Calculated properties

aqueous cleavage of the Si-Sb bond of Si(OH)3-SbH2 (a cluster model of antimony-doped silicon) by F⁻, extra explicit waters: 3, etchant: 1 M, mechanism: associative
functional: ωB97M-V/C-PCM//B3LYP-D4
remark: this method missed its lab check
largest free energy barrier at 25 °C measured from the reactants or any preceding minimum: 36.9 kJ/mol
log10 of the Eyring rate constant per bond (s⁻¹) at 25 °C and 1 M etchant: 6.3

aqueous cleavage of the Ge-O bond of GeH(GeH3)2-OH (a cluster model of germanium) by F⁻, associative alternative to the lowest reaction path identified, at 1 M etchant with 3 more explicit waters
functional: ωB97M-V/C-PCM//B3LYP-D4
remark: this method missed its lab check; rough, as a constrained structure stands in for a saddle
largest free energy barrier at 25 °C measured from the reactants or any preceding minimum: 93.5 kJ/mol

the aqueous cleavage of the Si-N bond of Si(OSiH3)2(NH2)-NHSiH3 (a cluster model of silicon oxynitride) by water (helped by NH3), 3 further explicit waters, etchant at 1 mol/L, associative path
functional: r²SCAN-D4/SMD//B3LYP-D4
remark: this method missed its lab check; probably overstates the barrier, as another protonated group would leave first; ωB97M-V's Si-N barriers are far below those from measured etch rates
largest free energy barrier at 25 °C measured from the reactants or any preceding minimum: 36.2 kJ/mol
log10 of the Eyring rate constant per bond (s⁻¹) at 25 °C and 1 M etchant: 6.5

the aqueous oxidation of the Si-Si bond of SiF3-SiH2SiH3 (a cluster model of silicon) by H2O2, 3 further explicit waters, etchant at 1 mol/L, multistep oxidation
functional: LC-ωPBE-D3(BJ)/SMD//B3LYP-D4
remark: this method missed its lab check
largest free energy barrier at 25 °C measured from the reactants or any preceding minimum: 75.9 kJ/mol
log10 of the Eyring rate constant per bond (s⁻¹) at 25 °C and 1 M etchant: -0.5

Si–C bond scission in Si(OH)F2–CH3 (low-k SiCOH cluster model) by HF together with H3O⁺ in water, 3 extra explicit H2O, [preassociated etchant] = 1 M, associative alternative to the lowest-energy path found
functional: ωB97M-V/C-PCM//B3LYP-D4
remark: this method missed its lab check
largest free energy barrier at 25 °C measured from the reactants or any preceding minimum: 159.2 kJ/mol

F⁻-induced Zr–O bond scission in the ZrO2 model cluster Zr(OH)3-OZr(OH)3 in water, no extra explicit H2O, [etchant] = 1 M, pathway where the new group coordinates to the metal first
functional: LC-ωPBE-D3(BJ)/SMD//B3LYP-D4
remark: this method missed its lab check; the metal has fewer neighbors than in many solids, so may react far more easily than its film; the metal may hold too few waters; with so few waters the barrier may be far off; ωB97M-V's barriers on metals are below measured ones; forms with a further bridge, which can be much lower, were left out
largest free energy barrier at 25 °C measured from the reactants or any preceding minimum: 96.0 kJ/mol
log10 of the Eyring rate constant per bond (s⁻¹) at 25 °C and 1 M etchant: -4.0

wet-etch reaction in which aqueous HF2⁻ breaks the Ge-Ge bond of germanium modeled as a Ge(GeH3)(OH)2-GeH3 cluster, extra explicit waters: 6, etchant: 1 M, mechanism: associative
functional: PBE0-D3(BJ)/SMD//B3LYP-D4
remark: this method missed its lab check; ωB97M-V's barriers for Ge and SiGe are far above those from measured etch rates
largest free energy barrier at 25 °C measured from the reactants or any preceding minimum: 117.2 kJ/mol
log10 of the Eyring rate constant per bond (s⁻¹) at 25 °C and 1 M etchant: -7.7

breaking of the Sc-O bond in a cluster model of Sc2O3, Sc(OH)F(H2O)-OSc(OH)2(H2O), on reaction with HF2⁻ in the aqueous phase, explicit solvation by 3 extra H2O, etchant conc. 1 M, alternate mechanism to the lowest found, via initial addition of the new ligand to the metal
functional: ωB97M-V/SMD//B3LYP-D4
remark: this method missed its lab check; the metal has fewer neighbors than in many solids, so may react far more easily than its film; the metal may hold too few waters; ωB97M-V's barriers on metals are below measured ones; forms with a further bridge, which can be much lower, were left out
largest free energy barrier at 25 °C measured from the reactants or any preceding minimum: 53.5 kJ/mol

aqueous cleavage of the Sn-O bond of Sn(CH3)2(OH)-OSn(OH)2CH3 (a cluster model of a tin-oxo resist) by acid hydrolysis with H3O⁺, 3 additional explicit water molecules, 1 M etchant, hydrolysis
functional: PBE0-D3(BJ)/SMD//B3LYP-D4
remark: this method missed its lab check; rough, as its top isn't a saddle; the metal has fewer neighbors than in many solids, so may react far more easily than its film; the metal may hold too few waters; ωB97M-V's barriers on metals are below measured ones; forms with a further bridge, which can be much lower, were left out
largest free energy barrier at 25 °C measured from the reactants or any preceding minimum: 35.1 kJ/mol
log10 of the Eyring rate constant per bond (s⁻¹) at 25 °C and 1 M etchant: 6.6

the aqueous cleavage of the In-P bond of In(OH)2(H2O)-PH2 (a cluster model of InP) by OH⁻, no further explicit waters, etchant at 1 mol/L, hydrolysis
functional: DLPNO-CCSD(T)/CBS//B3LYP-D4 plus ωB97M-V/SMD solvation
remark: this method missed its lab check; the metal has fewer neighbors than in many solids, so may react far more easily than its film; the metal may hold too few waters; with so few waters the barrier may be far off; ωB97M-V's barriers on metals are below measured ones
largest free energy barrier at 25 °C measured from the reactants or any preceding minimum: 106.0 kJ/mol
log10 of the Eyring rate constant per bond (s⁻¹) at 25 °C and 1 M etchant: -5.8

the aqueous cleavage of the Si-O bond of Si(OH)2-O in the ring Si(OH)2O(SiH2O)3 (a cluster model of SiO2) by F⁻ with NH4⁺, 3 further explicit waters, etchant at 1 mol/L, its parts already together, associative path
functional: ωB97M-V/SMD//B3LYP-D4
remark: this method missed its lab check
largest free energy barrier at 25 °C measured from the reactants or any preceding minimum: 59.5 kJ/mol
log10 k (Eyring, per bond, k in s⁻¹, 25 °C, 1 M preassociated etchant): 2.4

the aqueous oxidation of the Si-Si bond of SiH3-SiH3 (a cluster model of silicon) by H2O2, 1 further explicit water, etchant at 1 mol/L, one-step oxidation
functional: LC-ωPBE-D3(BJ)/SMD//B3LYP-D4
remark: this method missed its lab check
largest free energy barrier at 25 °C measured from the reactants or any preceding minimum: 150.0 kJ/mol
log10 of the Eyring rate constant per bond (s⁻¹) at 25 °C and 1 M etchant: -13.5